First-principles data

Calculations on the reaction O-H* + Ru(PhEt)(Et-chd) → O-Ru(PhEt)(Et-chd·H)* (Ru(PhEt)(Et-chd) = (1-ethyl-1,4-cyclohexadiene)(ethylbenzene)ruthenium) at a full inhibitor layer of trimethoxy(propyl)silane (bound by Si(nPr)(OMe)3 + H* → SiC5H13O2* + CH4O; 2.8 per nm²) on amorphous SiO2 with 4.1 OH per nm² (1.45 nm² cell, gas at 10 Pa) with transition-state theory on r2SCAN+rVV10 (remark: not checked against measurements; a structure isn't fully relaxed; crowded by its periodic images; from a constrained structure, not a true saddle; one patch of a glass that a learned potential made; the slab has a lower form; with estimated vibrations) yield a log10(A / s⁻¹) for the reaction from the adsorbed state at 250 °C of 13.0 and a log k (base 10, k in s⁻¹) for the surface reaction from the adsorbed state at 250 °C of -45.3.